According to transition-state theory on r2SCAN+rVV10 (no better than guessing on published processes), the initial uptake of bis(N,N'-diisopropylacetamidinato)cobalt with no inhibitor on bare TiN(100) against amorphous SiO2 terminated by 4.1 OH per nm² (10 Pa precursor partial pressure) (remark: this method missed its lab check on sticking probabilities; first steps on ideal surfaces, not a film's selectivity; one patch of a glass that a learned potential made; the slab has a lower form; this approach missed its lab check on selectivity; uptake on SiO2 is rough; uptake on TiN(100) may be too high) has a log10 of the uptake rate on TiN(100) over that on SiO2 (150 °C) of 2.3, a log10 of the uptake rate on TiN(100) over that on SiO2 (250 °C) of 3.1 and a log10 of the uptake rate on TiN(100) over that on SiO2 (350 °C) of 4.4.